1. monoclinic K2HgSiSSe3 (Cm, no. 8): PBEsol mean electron effective mass 0.20 electron masses